Calculated properties

r2SCAN on HSE06 geometries predicts that a nearest-neighbor C_{O}–Sc_{Hf} pair in monoclinic hafnium oxide (#14) (charge +1, spin 1, on the O site with 3 Hf at a mean 2.08 Å, about C1 symmetry, nucleus: Sc with 6 O at 2.06 to 2.19 Å and 1 C at 2.31 Å, part of the defect, 2.31 Å from the atom with the most spin) (remark: not checked against measurements; the ground state is unsure) has an e²qQ/h of ⁴⁵Sc of 16.1 MHz.